Compound  Symmetry  System  experimental value  Theory  Energy of formation [eV/atom]
Ge3Se4  R-3m  -  -  r2SCAN+rVV10  -0.20
Sr24BiSb7B8O24  P-3m1  -  -  r2SCANh  -2.60
Al6Fe6Zr  Immm  -  -  r2SCAN  -0.35
SnMgLi2Se4  I-4  -  -  r2SCAN+rVV10  -1.09
InBiBa2S5  Cmc21  -  -  HSE06  -1.39
Sn2MgB2O8  P-1  -  -  r2SCAN+rVV10  -2.17
Ca2MnF6  P42/mnm  -  -  r2SCAN+U  -3.76
Ru4Ti3Si  R-3m  -  -  r2SCAN  -0.89
CuBiP2Se6  R-3  -  -  r2SCAN+rVV10  -0.22
Sr2ZnReO6  I4/m  -  -  r2SCAN  -2.40
Sn2Pd2Sc2Er5  Imm2  spin polarization neglected  -  r2SCAN  -0.64
Zn4Pt17Sb2Cl  P4mm  spin polarization neglected  -  r2SCAN  -0.23
Sr3Pd4Sb4  Immm  -  -  r2SCAN+rVV10  -0.92
LiPH2Se2  C2/m  -  -  r2SCAN+D4  -0.44
K2SO3  P-3m1  -  formation enthalpy = -266.9 kcal/mol (hexagonal)  r2SCAN  -1.86
LiPbF3  R3c  -  -  r2SCAN  -2.79